DFT results

DFT (PBEsol) predicts that IrPd₆Fe (space group P4/mmm, #123) (remark: doubtful) has a volume of 14 A^3/atom. DFT (PBEsol) gives Zn₃Pd₂ (space group P-3m1, #164) a ΔEf of -0.3 eV atom⁻¹. DFT (PBEsol) gives Hg₆S₅Se (space group C222, #21) a volume of 26 A^3/atom. r2SCAN meta-GGA predicts that Ba4CoNi3Ga8 (space group Cm) has a ΔEf of -0.4 eV atom⁻¹. DD-r2SCANH gives C₆H₈Al₂O₄ (space group P-1, #2) a calculated smallest valence-to-conduction band gap at the same k-point of 5.966 eV. HSE12s predicts that SiMnSe4 (space group C2/m) (-1% biaxial strain in the (100) plane) has a magnetic moment of 0.5 μB/atom. PET-OMat-S (machine-learned potential) predicts that BaTaP2 (space group R-3m) has a bulk modulus B of 84 GPa. r2SCAN meta-GGA gives CdLi₂STe (space group P3m1, #156) ((0001) in-plane biaxial strain of +3%) a harmonic mean of the directional hole effective masses of 0.443 m_0, an E_strain of 8.717 meV/atom and a mean in-plane stress (negative in compression) of 1.990 GPa.